With r²SCAN on HSE06 geometries, we obtain for the Mg-Ta pair (Mg_Hf–Ta_Hf) in ferroelectric orthorhombic hafnium dioxide (charge 0, spin 1/2, about C1 symmetry, nucleus: Hf with 7 O at 2.02 to 2.26 Å, 2.24 Å from the atom with the most spin) (remark: this charge is never the stable one; the electron may be partly the host's own) a ∫(ρ↑ − ρ↓) dV over the atom's Voronoi cell of -0.010 electrons.
With PBEsol on HSE06 geometries, we obtain for Be on Si's site next to Mg on Si's site in 4H-SiC (P63mc) (4H polytype, charge 0, spin 1, on the hexagonal site of Si and the hexagonal site of Si, about C1 symmetry, nucleus: Si with 4 C at 1.84 to 1.90 Å, 1.87 Å from the atom with the most spin) (remark: may be spin-contaminated) a ∫(ρ↑ − ρ↓) dV over the atom's Voronoi cell of 0.013 electrons.
With DD-PBE0 on HSE06 geometries, we obtain for the Hf-Sc pair (Hf_Al–Sc_Al) in aluminium nitride (AlN) (charge 0, spin 1/2, about C1 symmetry, nucleus: Hf with 4 N at 2.02 to 2.09 Å, part of the defect, 3.02 Å from the atom with the most spin) a ∫(ρ↑ − ρ↓) dV over the atom's Voronoi cell of 0.271 electrons.
Calculations on Si substituting for P in gallium monophosphide (GaP) (charge 0, spin 1/2, about Cs symmetry, nucleus: Ga with 3 P at 2.34 to 2.36 Å and 1 Si at 2.45 Å, 2.45 Å from the atom with the most spin) with r²SCAN on HSE06 geometries (remark: probably depends on the cell's size; sensitive to the k-mesh) yield a ∫(ρ↑ − ρ↓) dV over the atom's Voronoi cell of 0.076 electrons.